DFT results

Calculations on NaBaPdAlS4 (space group I-4) with HSE06 hybrid DFT yield a V/N of 22.6 Å3/atom. Calculations on the Ti-Ru-Pt compound Ti3Ru3Pt2 (space group P2/m) with r2SCAN meta-GGA yield a V/N of 14.7 Å3/atom. Calculations on PtSeS (space group P3m1) with r²SCAN+rVV10 yield a V/N of 19.8 Å3/atom. Calculations on rubidium lanthanum indium telluride (RbLa4InTe4) (space group C2/m) with r²SCAN+rVV10 yield a V/N of 36.8 Å3/atom.